DFT results

At the rev-vdW-DF2 level, an ordered monolayer of the phosphonic acid C18H39O3P (R-PO(OH)2 → RPO3* + H2, R = octadecyl) on clean W(110) (4.04 molecules/nm², 2 per cell) (remark: not checked against measurements) shows an average reaction energy per adsorbate (uncoated surface and gas as reference, negative = favourable) of -4.81 eV, a monolayer formation energy per unit area from the uncoated surface and the gas (negative if favourable) of -19.4 eV/nm² and a bare-surface work function Φ0 of 5.06 eV.

At the LAK on r2SCAN geometries level, an O atom (bonded to 2 In and 1 Ga at 1.84 to 2.20 Å) in a-InGaZnO4 (cooling rate 270 K/ps) (quenched sample no. 1, free of defects) (remark: such values missed their lab check; a learned potential made the glass; the sign means little, as η is near 1) shows a ¹⁷O quadrupole coupling constant (C_Q) of 5.44 MHz.

At the rev-vdW-DF2 level, BH/Rh(211) shows a q_Bader(ads) of 0.15 e, a ΔΦ_ads at an area of 1.07 nm² per adsorbate of 0.06 eV and a largest harmonic frequency of the adsorbed species of 1308 cm-1.

According to LDA, Pca2₁ ZrO2 with 6.25% Ce on the cation sites ((001) film with εxx = εyy = -1% in the film plane, one quasirandom Zr30Ce2O64 supercell, monodomain, index 1 for the long axis, index 3 for the polarization direction relative to fluorite) (remark: not checked against measurements) has an elastic constant C44 of 85 GPa, an elastic constant C55 of 92 GPa and an elastic constant C66 of 131 GPa.

According to r²SCAN, one H trapped in an O vacancy in amorphous In2O3 (In-bound H in charge state +1, bond length 1.80 Å, min. H···O separation 2.62 Å) (remark: a learned potential made the glass; this method's wavenumbers just missed their lab check) has a maximum harmonic vibrational wavenumber of H of 1524 cm-1 and a net charge on H by Bader partitioning of -0.45 e.

At the LDA level, Pca2₁ Hf0.5Zr0.5O2 with 6.25% Ce on the cation sites ((001) film, in-plane biaxial strain +1%, a single quasi-random Hf15Zr15Ce2O64 configuration) (remark: not checked against measurements) shows an orientationally averaged static dielectric constant, clamped cell of 25.0, an out-of-plane static dielectric constant at fixed strain of 25.5, an average high-frequency dielectric constant ε∞ of 5.50, a clamped static relative permittivity along a (long axis) of 21.9, a static dielectric tensor component ε22 at constant strain of 27.6 and an εc at fixed strain (static, polar axis) of 25.5.

At the binary-encounter-Bethe (BEB) theory on Hartree-Fock orbitals with an ωB97M-V threshold level, gaseous ScCl3(OMe2) (name: trichloro(dimethyl ether)scandium) (remark: not checked against measurements; Hartree-Fock's electronic state may differ from DFT's) shows a total ionization cross section at an incident electron energy of 100 eV of 18.4 Å², a total ionization cross section at an incident electron energy of 200 eV of 14.6 Å², a total ionization cross section at an incident electron energy of 500 eV of 8.59 Å² and a total ionization cross section at an incident electron energy of 1000 eV of 5.21 Å².

At the GGA-PBEsol level, the interface between bcc niobium (110) and fcc rhodium (111) (listed bottom to top, common cell with 9:11 surface unit cells, peak strain 0.3%, successive crystals' close-packed directions rotated 5°) (remark: the same calculation in r2SCAN missed its lab check; an idealized interface) shows a Nb/Rh work of adhesion, Nb lower and Rh upper of 5.33 J m-2.

According to ωB97M-V/C-PCM//B3LYP-D4, the aqueous cleavage of the Ge-Si bond of GeH3-SiH3 (a cluster model of SiGe) by HF (3 further explicit waters, etchant at 1 mol/L, direct path with no adduct) (remark: this method missed its lab check; ωB97M-V's barriers for Ge and SiGe are far above those from measured etch rates) has a ΔG‡ at 25 °C (maximum rise in G from the reactants or any prior minimum) of 185.1 kJ mol⁻¹ and a log10 k (Eyring, per bond, k in s⁻¹, 25 °C, 1 M etchant) of -19.6.

According to harmonic transition-state theory on optB88-vdW//rev-vdW-DF2, the reaction Mo(CH2CHCH2)(Cp)* → Mo(CH2CHCH2)* + (Cp)* on Mo(110) (remark: the same calculation in rev-vdW-DF2 missed its lab check on barriers; close to its periodic image, so may depend on the cell's size; DFT didn't follow the whole path) has a log10 of the forward rate constant in s⁻¹ at 200 °C of 3.2, a log10 of the forward rate constant in s⁻¹ at 300 °C of 4.8, a log10 of the forward rate constant in s⁻¹ at 400 °C of 6.0 and a log10(k_rev/s⁻¹) at 300 °C, per site at unit coverages of 4.0.

At the PBEsol on HSE06 geometries level, the model's 3 N atoms bonded to three Ga in the GaN in a stack of Si3N4/GaN stack with interfaces on the polar GaN faces (remark: atoms' shifts narrowly missed their lab check; one small model of the interface) shows a mean initial-state N 1s BE shift vs. the mean line inside the GaN of -1.05 eV, a min. initial-state N 1s CLS (vs. GaN interior average) of -1.16 eV and a maximum nitrogen 1s binding-energy shift neglecting final-state relaxation, relative to the GaN-interior mean of -0.83 eV.

At the ωB97X-D3(BJ) level, gaseous GaMe3(OH2)⁻ (doublet, in loosely held pieces, anion of: aquatrimethylgallium) (remark: the ion is at best metastable) shows a shortest Ga–C distance of 2.033 Å and an internuclear separation R(Ga–O) of 3.577 Å.